First-principles data

Ni3CuAl4 [R-3m] (ε_biax = +2% in the (0001) plane, all other strains zero) was studied in PBEsol, where its density of states within about 0.2 eV of the Fermi energy equals 0.344 states/eV per atom, its total energy per atom referenced to zero strain equals 11.49 meV per atom and its ⟨σ_∥⟩ (tension positive) equals 7.354 GPa.

Within HSE06, a 2D slab of Li4OI2 (biaxially strained in plane by +2.25%) is found to have an ionization potential of 6.7 eV.

Pb2ScVO6 [Amm2] was studied in RPBE, where its conduction-band effective mass equals 1.46 mₑ.

Measurements on MgSiO3 (enstatite, Pbca) find a band gap of 8.8 eV (300 K, normal-incidence specular reflectance). akimotoite (MgSiO3) was studied in GW (G0W0@PBE), where its calculated E_g (direct) equals 8.903 eV.

Within MACE-MPA-0+D3(BJ) (machine-learned potential), GaB3N2P2 [Imm2] ((010)-plane biaxial strain: -0.8%) (remark: doubtful: it relaxed to a cell whose proportions differ from the given one's by over 8%) is found to have a total energy per atom referenced to zero strain of 1.150 meV per atom and a ⟨σ_∥⟩ (tension positive) of -1.583 GPa.

SnSi3C2Ge2 [Cm] was studied in PET-OMAD-S (machine-learned potential) (remark: without LO-TO splitting), where its top zone-centre optical mode equals 862 cm^-1.

NbW2Mo3 [C2/m] ((001)-plane biaxial strain: +1.6%) was studied in LDA, where its maximum first-shell bond length around molybdenum equals 2.766 Å and its lattice strain Δd/d_0 of the (001) planes equals -1.266 %.

SrPbTi2O6 [I-42m] (external pressure of 8 GPa) was studied in MACE-MPA-0 (machine-learned potential), where its atomic volume equals 12 Å^3/atom.

Bi2MnAlO6 [Amm2] was studied in CHGNet 0.3.0 (machine-learned potential), where its lowest zone-center optical phonon frequency (negative if imaginary) equals -45.92 cm^-1.

ZnSiSb2 [R3m] (constrained to the ZnSiBi2 lattice) was studied in revPBE, where its density of states within about 0.2 eV of the Fermi energy equals 0.250 states/eV per atom and its mean Fermi velocity ⟨v_F⟩ equals 3.925 10⁵ m/s.

Within HSE06@PBE, pyrite-type MgTe2 [Pa-3] (ε_biax = +3% in the (111) plane, all other strains zero) is found to have a calculated E_g (direct) of 1.853 eV.

CdZnMn4O8 [F222] ((001)-plane biaxial strain: +3%) was studied in RPBE, where its calculated E_g (direct) equals 0.582 eV.

Within PBE+D3(BJ), ordered GaSe0.25S0.75 [P3m1] ((0001)-plane biaxial strain: +0.8%) is found to have a lattice parameter a of 3.678 Å, a lattice parameter c of 15.51 Å, a D_calc of 4.149 g cm⁻³, a mean distance to the closest neighbouring atom of 2.395 Å, a shortest Ga–X distance (X in the first shell) of 2.374 Å and a maximum first-shell bond length around gallium of 2.457 Å.

Within HSE06@PBE, In2Ga2P3As [Pmm2] is found to have a calculated band gap of 1.3 eV.

Within PET-MAD-S 1.6 (machine-learned potential), Ge3C [R3m] (external pressure of 12 GPa) is found to have an atomic volume of 15 Å^3/atom.

Within HSE06@PBE, InGaS2 [P63mc] is found to have a calculated E_g (direct) of 1.780 eV.